Calculated properties

Formula  Symmetry  System  Method  Remark  Result
Ga DB backed by three As atoms near the GaAs(110)/HfO2 interface  -  1.0 Å into the GaAs from interface 2, the lower (110) face of GaAs against HfO2, total charge +1, reaction: Ga-H + H on an anion → bare Ga + H2  DFT-r2SCAN  one path at one site in one model; the reactants have a lower arrangement; only H's modes are counted; not checked against measurements  forward-barrier shift from zero-point motion with hydrogen -0.089 eV; zero-point energy contribution to the forward reaction barrier for deuterium -0.063 eV; ZPE correction to the reverse activation energy (H) 0.008 eV; change in reverse barrier height due to zero-point energy, D case 0.006 eV; change in reaction energy due to zero-point energy, for hydrogen -0.097 eV; zero-point energy correction to the reaction energy, with deuterium -0.069 eV
an isolated pair of neutral Ge and Sr atoms  -  lowest electronic state found, positive if the Sr end is positive  scalar-relativistic r2SCAN  -  μ(R = 0.7 Å) 3.02 D; μ(R = 0.8 Å) 4.87 D; μ(R = 0.9 Å) 5.28 D; μ(R = 1 Å) 5.58 D; μ(R = 1.1 Å) 5.83 D; μ(R = 1.2 Å) 6.07 D
hydroxyl-terminated α-Al2O3(0001) at a bridging OH coverage of 15.3 nm⁻²  -  Hf atom (in Cl2HHfO; bonded to O and 2 Cl, and to 3 O of the surface) of the adsorbed product of the step O-HfCl3* + H2O → O-HfCl2(OH)* + HCl (earlier: HfCl4 binds at O-H and loses Cl as HCl), surface coverage 0.73 nm⁻²  HSE06 ΔSCF on r2SCAN+rVV10 geometries  not checked against measurements; the product may have lower forms; less sure for a transition metal in a compound  EB(Hf 4f7/2) − EB(Hf 4f7/2 of Hf bonded to 4 Cl in gas-phase HfCl4) -3.38 eV
amorphous indium gallium zinc oxide with an atomic ratio of In:Ga:Zn = 5:1:6  -  O atom (bonded to 2 In, 1 Ga and 1 Zn; 3.60 Å from the defect) at an O vacancy (charge +2; the missing O was bonded to 3 In; nearest metals In at 2.3 Å, In at 2.5 Å, In at 3.0 Å, In at 3.2 Å and In at 3.3 Å)  LAK on r2SCAN geometries  such values missed their lab check; a learned potential made the glass; includes a lasting rearrangement of the glass  ¹⁷O C_Q 1.55 MHz
gas-phase reaction Si(NMe2)3(Me-amd) → Si(NMe2)2(Me-amd) + NMe2  -  Me-amd: N,N'-dimethylacetamidinato  ωB97M-V//PBE0-D3(BJ)  not checked against measurements  ΔH_diss(298 K) of the bond 362.4 kJ mol⁻¹; reaction free energy at 298 K and 1 bar 300 kJ mol⁻¹; reaction free energy at 500 K and 1 bar 257 kJ mol⁻¹; reaction free energy at 700 K and 1 bar 216 kJ mol⁻¹
zinc-blende InSb  -  point defect B_i, under the most favourable growth conditions for the dopant, Δμ_B = 0 eV relative to the elemental phase  r2SCAN+rVV10 with HSE06 band edges  an unsure finite-size correction; a lower state may be missing; the defect may not keep this charge in a larger cell; not checked against measurements  E_form at the VBM (q = +3) 4.17 eV; E_form at the VBM (q = +2) 3.72 eV
Ru(CO)4 + Si2H6 → Ru(SiH3)2(CO)4 (gas phase, oxidative addition)  -  -  CCSD(T)//ωB97X-D3(BJ)  the same calculation in ωB97M-V missed its lab check on transition metals' reaction enthalpies  enthalpy change of the reaction at 298 K -186.7 kJ mol⁻¹
bare (111) face of copper  -  reaction [C4H9S]* + MoCl5 → Cl* + [C4H9S]MoCl4 at a full inhibitor layer of butanethiol (bound by BuSH → C4H9S* + ½ H2; 6.1 per nm²), less one molecule per cell,, surface cell area 1.48 nm², p = 10 Pa  transition-state theory on optB88-vdW//r2SCAN+rVV10  not checked against measurements; each molecule is taken to wait as the bound ion; from a constrained structure, not a true saddle; the adsorbed precursor is ionized, so this holds only at about one per cell; the top may be a constrained point on the way into the layer; with estimated vibrations  log10 of net reaction events per site per second at 250 °C, disregarding competing reactions 4.1; log10 of net reaction events per site per second at 400 °C, disregarding competing reactions 4.1; log10 of net reaction events per site per second at 550 °C, disregarding competing reactions 4.0
Co adatom on bare RuO2(110)  -  no chemical reaction with the support  RPBE  the same calculation in r2SCAN+rVV10 missed its lab check; the slab's magnetism may be an artefact  E_bind vs. free atom (> 0 if bound) 2.96 eV
interstitial H in amorphous InGaZnO4  -  168-atom sample no. 3  HSE06 (relaxed in HSE06) + transition-state theory with r2SCAN prefactors  a learned potential made the glass; the activation energy is too high, to judge by measurements  activation energy Ea for diffusion of the defect with charge +1 between 100 and 400 °C 1.56 eV; log10 of the diffusion pre-exponential factor D0 in cm²/s, charge state +1, 100 to 400 °C -1.3
NbCl5 on the hydroxylated (-111) facet of monoclinic-phase ZrO2 bearing 4.5 bridging OH nm⁻²  -  associative (non-dissociative) adsorption at 0.75 nm⁻²  r2SCAN+rVV10  a bond of the surface opens  net QTAIM charge of the adsorbate -0.45 e; ΔE_vac on adsorption 1.18 eV
the gas-phase silylation ReF6 + SiH4 → Re(SiH3)F5 + HF  -  -  ωB97X-D3(BJ)  -  r(Re–F) of the reacting bond in the first reactant 1.82 angstrom; MBO(Re–F) for the reacting bond in the first reactant 1.07; Hirshfeld charge q_Re in reactant 1 0.92 e; second reactant's reacting H–Si bond length 1.48 angstrom; Mayer bond index for the H-Si bond that reacts in the second reactant 0.96
Σ43 (335)[1-10] symmetric tilt grain boundary in diamond-cubic Si  -  -  DFT-r2SCAN  from thin grains and few k-points, so it can be tenths of an eV off; may depend on the cell's size  energy of the highest occupied state relative to the bulk valence-band top -0.13 eV; lowest unoccupied level minus the bulk CBM 0.10 eV
hydroxylated anatase TiO2(001), with 4.7 terminal OH per nm², after replacing 3.1 OH per nm² by Cl  -  surface area of 1.28 nm² per cell  r2SCAN+rVV10  -  mean Bader charge of added Cl bonded to 1 Ti -0.56 e; ⟨d(Cl–Ti)⟩ for added Cl bonded to 1 Ti 2.255 angstrom
molecule of O2 occupying an interstice of the amorphous In2O3 network  -  mean over sites next to voids  HISS  a learned potential made the glass; not checked against measurements, and a related check on crystals missed  effective Hubbard correlation energy U of the defect 0.31 eV
elementary step CH2NH2* + * → CH2* + NH2* on Si-terminated TaSi2(10-12)  -  -  harmonic transition-state theory on RPBE//rev-vdW-DF2  the surface itself rearranges  log₁₀(k_−1/s⁻¹), reverse step, per site with θ = 1 for each reacting adsorbate, T = 300 °C -2.5
ScSi  Cmcm  point defect Si_Sc  RPBE + dilute-defect thermodynamics  not checked against measurements  apparent activation energy of defect formation at 300 °C in the perfectly stoichiometric compound 2.64 eV; apparent activation energy of defect formation at 300 °C for a 0.2 at.% Sc excess 6.52 eV; apparent activation energy of defect formation at 300 °C for a 0.2 at.% Si excess 0.00 eV
interstitial F at the coincidence interface of Al-terminated θ-CuAl2(001) with TiN(001)  -  one solute atom per 0.72 nm², matched at 1:4 surface cells, rotated by 0°, TiN strained by 0.3% and 0.3%  DFT-PBEsol  the same calculation in r2SCAN missed its lab check; an idealized interface, with no sites tried inside the TiN  free-surface minus interface segregation energy per solute atom (Rice-Wang, negative = embrittling), with the solute on the TiN fracture surface -0.44 eV
OH-terminated amorphous SiO2 (4.1 OH nm⁻²)  -  reaction O-[C3H9Si]* + WCl5 → O-WCl4* + [C3H9Si]Cl at a full inhibitor layer of (dimethylamino)trimethylsilane (bound by SiMe3(NMe2) + H* → SiC3H9* + C2H7N; 2.8 per nm²), A = 1.45 nm² per cell  HSE06-D3(BJ)//r2SCAN+rVV10  not checked against measurements; one patch of a glass that a learned potential made; the slab has a lower form  ΔE‡ relative to the separated reactants 1.31 eV; activation energy from the adsorbed state 2.03 eV; ΔE, separated reactants → adsorbed products 0.35 eV; reaction energy from the separated reactants to the separated products -0.08 eV
gaseous PbO2  -  name: lead dioxide  ωB97M-V without VV10//ωB97X-D3(BJ)  -  total dipole moment 0.02 D
wurtzite GaN co-doped with Be (16.7% of cation sites) and Ti (16.7% of cation sites)  -  no applied stress, one SQS realization with cell contents Ga32Be8Ti8N48  r2SCAN+rVV10  not checked against measurements  longitudinal wave velocity along the c axis at constant electric displacement 7.84 km/s
nitrogen substituting for oxygen in amorphous gallium zinc oxide with Ga:Zn = 1:2  -  EF = EC, relative to ½N2 and ½O2, O site with Zn neighbors at 1.96, 1.97, 1.99 and 2.00 Å in the pristine host  DFT-r2SCAN  a learned potential made the glass; not checked against measurements, and a related check on crystals missed; one site in one model  defect formation energy, q = -1 4.03 eV
sulfur atom adsorbed on the Al/Sc termination of Al3Sc(111)  -  sulfur coverage of 1.1 nm⁻², most stable position  RPBE on rescaled rev-vdW-DF2 geometries  the same calculation in rev-vdW-DF2 missed its lab check on pure metals  energy change on adsorbing one sulfur atom from gaseous H2S, leaving H2 in the gas phase (negative if energy is released) -1.80 eV
wurtzite Al0.75Sc0.25N with Lu on 4.17% of the cation sites  -  stress-free, one quasi-random Al34Sc12Lu2N48 cell, single domain  r2SCAN+rVV10  -  e33 (clamped-ion) -0.50 C m⁻²; e33 − e33^(0), with e33^(0) the clamped-ion term 2.76 C m⁻²; clamped-ion elastic constant C33 378 GPa